Calculations on an ordered monolayer of the alkyne C10H18 (R-C≡CH → RCC* + ½ H2, R = octyl) on unfunctionalized TiN(100) (4.48 × 10¹⁴ molecules/cm², 2 per cell) with r2SCAN+rVV10 on rev-vdW-DF2 geometries (remark: not checked against measurements) yield a grafting energy per molecule from the vapour onto the ungrafted surface (favourable when negative) of -1.10 eV and a surface work function prior to functionalisation of 2.79 eV. With BEEF-vdW on rev-vdW-DF2 geometries, we obtain for an ordered monolayer of the amine C6H7N (R-NH2 → RNH2*, R = phenyl) on bare α-Al2O3(0001) slab (3.41 × 10¹⁴ molecules/cm², 2 per cell) (remark: not checked against measurements) a grafting energy per molecule from the vapour onto the ungrafted surface (favourable when negative) of -1.55 eV. Calculations on an ordered monolayer of the carboxylic acid C9H18O2 (R-COOH → RCOO* + ½ H2, R = octyl) on bare Mo(110) substrate (4.09 × 10¹⁴ molecules/cm², 2 per cell) with r2SCAN+rVV10 on rev-vdW-DF2 geometries (remark: not checked against measurements; a carboxylate has bent over, and binds through its carbon too) yield a grafting energy per molecule from the vapour onto the ungrafted surface (favourable when negative) of -3.06 eV. With rev-vdW-DF2, we obtain for an ordered monolayer of the phosphonic acid C6H7O3P (R-PO(OH)2 → RPO3* + H2, R = phenyl) on bare Co(0001) (3.17 molecules per nm², 1 per cell) (remark: not checked against measurements) a grafting energy per molecule from the vapour onto the ungrafted surface (favourable when negative) of -1.53 eV, an area-normalised energy of reaction between the uncoated substrate and the vapour (negative when exothermic) of -4.8 eV/nm² and a surface work function prior to functionalisation of 5.23 eV. With optB88-vdW on rev-vdW-DF2 geometries, we obtain for an ordered monolayer of the phosphonic acid C10H6F17O3P (R-PO(OH)2 → RPO3H* + H*, R = 1H,1H,2H,2H-perfluorodecyl, H* on a surface anion) on unfunctionalized Cu2O(111) (2.15 × 10¹⁴ molecules/cm², 2 per cell) (remark: not checked against measurements; a non-stoichiometric surface may be more stable; a proton has passed between the heads, so the equation gives their average form; includes a rearrangement of the surface) a grafting energy per molecule from the vapour onto the ungrafted surface (favourable when negative) of -3.40 eV. Calculations on an ordered monolayer of the thiol C12H26S (R-SH → RS* + H*, R = dodecyl, H* on a surface anion) on clean (-111) surface of monoclinic HfO2 (2.29 × 10¹⁴ molecules/cm², 1 per cell) with BEEF-vdW on rev-vdW-DF2 geometries (remark: not checked against measurements) yield a grafting energy per molecule from the vapour onto the ungrafted surface (favourable when negative) of -1.87 eV. Calculations on an ordered monolayer of the carboxylic acid C19H38O2 (R-COOH → RCOO* + ½ H2, R = octadecyl) on bare Cu(111) substrate (5.21 × 10¹⁴ molecules/cm², 2 per cell) with BEEF-vdW on rev-vdW-DF2 geometries (remark: not checked against measurements) yield a grafting energy per molecule from the vapour onto the ungrafted surface (favourable when negative) of -1.49 eV and a surface work function prior to functionalisation of 4.99 eV. With rev-vdW-DF2, we obtain for an ordered monolayer of the silanetriol C8H20O3Si (O-H* + R-Si(OH)3 → O-Si(OH)2R* + H2O, R = octyl) on α-quartz SiO2(0001) with 9.7 geminal silanols per nm² (3.25 molecules per nm², 2 per cell) (remark: not checked against measurements; the silanes aren't cross-linked) a grafting energy per molecule from the vapour onto the ungrafted surface (favourable when negative) of -0.99 eV and an area-normalised energy of reaction between the uncoated substrate and the vapour (negative when exothermic) of -3.2 eV/nm². With optB88-vdW on rev-vdW-DF2 geometries, we obtain for an ordered monolayer of the carboxylic acid C5H10O2 (R-COOH → RCOO* + H*, R = butyl, H* on a surface anion) on TiO2 (anatase, (101) surface, no adsorbates) (5.17 × 10¹⁴ molecules/cm², 2 per cell) (remark: not checked against measurements; protons moved, so the layer isn't quite the equation's product) a grafting energy per molecule from the vapour onto the ungrafted surface (favourable when negative) of -1.73 eV. With rev-vdW-DF2, we obtain for an ordered monolayer of the thiol C7H8S (R-SH → RS* + ½ H2, R = benzyl) on bare W(110) substrate (4.04 × 10¹⁴ molecules/cm², 2 per cell) (remark: not checked against measurements) a grafting energy per molecule from the vapour onto the ungrafted surface (favourable when negative) of -2.83 eV, an area-normalised energy of reaction between the uncoated substrate and the vapour (negative when exothermic) of -11.4 eV/nm² and a surface work function prior to functionalisation of 5.08 eV. With rev-vdW-DF2, we obtain for an ordered monolayer of the carboxylic acid C3H6O2 (R-COOH → RCOO* + ½ H2, R = ethyl) on bare Ru(0001) substrate (3.97 × 10¹⁴ molecules/cm², 1 per cell) (remark: not checked against measurements) a grafting energy per molecule from the vapour onto the ungrafted surface (favourable when negative) of -1.44 eV, an area-normalised energy of reaction between the uncoated substrate and the vapour (negative when exothermic) of -5.7 eV/nm² and a surface work function prior to functionalisation of 5.36 eV. With optB88-vdW on rev-vdW-DF2 geometries, we obtain for an ordered monolayer of the silanetriol C12H28O3Si (O-H* + R-Si(OH)3 → O-Si(OH)2R* + H2O, R = dodecyl) on β-Si3N4(0001) substrate with 6.0 OH sites/nm² and 6.0 NH sites/nm² (4 × 10¹⁴ molecules/cm², 2 per cell) (remark: not checked against measurements; the silanes aren't cross-linked) a grafting energy per molecule from the vapour onto the ungrafted surface (favourable when negative) of -1.57 eV. Calculations on an ordered monolayer of the phosphonic acid C4H11O3P (R-PO(OH)2 → RPO3H* + H*, R = butyl, H* on a surface anion) on bare wurtzite ZnO(10-10) (2.39 × 10¹⁴ molecules/cm², 2 per cell) with optB88-vdW on rev-vdW-DF2 geometries (remark: not checked against measurements; protons moved, so the layer isn't quite the equation's product) yield a grafting energy per molecule from the vapour onto the ungrafted surface (favourable when negative) of -3.83 eV. With rev-vdW-DF2, we obtain for an ordered monolayer of the thiol C8H18S (R-SH → RS* + H*, R = octyl, H* on a surface anion) on bare rutile SnO2(110) (4.66 × 10¹⁴ molecules/cm², 2 per cell) (remark: not checked against measurements; sensitive to the slab's thickness; the slab's gap closes, so charge may pass between its sides) a grafting energy per molecule from the vapour onto the ungrafted surface (favourable when negative) of -1.84 eV and an area-normalised energy of reaction between the uncoated substrate and the vapour (negative when exothermic) of -8.6 eV/nm². With optB88-vdW on rev-vdW-DF2 geometries, we obtain for an ordered monolayer of the aminosilane C22H49NSi (O-H* + R-SiMe2(NMe2) → O-SiMe2R* + HNMe2, R = octadecyl) on 4H-SiC(0001), with one OH on each top Si atom (2.04 × 10¹⁴ molecules/cm², 1 per cell) (remark: not checked against measurements; on the hexagonally stacked one of this polytype's two terraces) a grafting energy per molecule from the vapour onto the ungrafted surface (favourable when negative) of -2.24 eV. Calculations on an ordered monolayer of the alkyne C10H18 (R-C≡CH → RCC* + ½ H2, R = octyl) on bare Au(111) substrate (4.58 × 10¹⁴ molecules/cm², 1 per cell) with rev-vdW-DF2 (remark: not checked against measurements; without the herringbone reconstruction) yield a grafting energy per molecule from the vapour onto the ungrafted surface (favourable when negative) of -0.42 eV, an area-normalised energy of reaction between the uncoated substrate and the vapour (negative when exothermic) of -1.9 eV/nm² and a surface work function prior to functionalisation of 5.44 eV. Calculations on an ordered monolayer of the carboxylic acid C11H5F17O2 (R-COOH → RCOO* + H*, R = 1H,1H,2H,2H-perfluorodecyl, H* on a surface anion) on bare monoclinic WO3(001) (3.69 molecules per nm², 2 per cell) with optB88-vdW on rev-vdW-DF2 geometries (remark: not checked against measurements; protons moved, so the layer isn't quite the equation's product) yield a grafting energy per molecule from the vapour onto the ungrafted surface (favourable when negative) of -2.63 eV. With BEEF-vdW on rev-vdW-DF2 geometries, we obtain for an ordered monolayer of the thiol C8H18S (R-SH → RS* + ½ H2, R = octyl) on bare Ag(111) substrate (4.63 × 10¹⁴ molecules/cm², 1 per cell) (remark: not checked against measurements; without the metal adatoms that real thiolates bind) a grafting energy per molecule from the vapour onto the ungrafted surface (favourable when negative) of -0.84 eV. With r2SCAN+rVV10 on rev-vdW-DF2 geometries, we obtain for an ordered monolayer of the thiol C12H10S (R-SH → RS* + ½ H2, R = biphenyl-4-yl) on bare Pt(111) (4.28 molecules per nm², 2 per cell) (remark: not checked against measurements) a grafting energy per molecule from the vapour onto the ungrafted surface (favourable when negative) of -2.22 eV and a surface work function prior to functionalisation of 5.84 eV. Calculations on an ordered monolayer of the alkene C20H40 (Si-H* + R-CH=CH2 → Si-CH2CH2R*, R = octadecyl) on Si(111), with one H on each top Si atom (3.13 molecules per nm², 2 per cell) with rev-vdW-DF2 (remark: not checked against measurements) yield a grafting energy per molecule from the vapour onto the ungrafted surface (favourable when negative) of -2.79 eV and an area-normalised energy of reaction between the uncoated substrate and the vapour (negative when exothermic) of -8.7 eV/nm².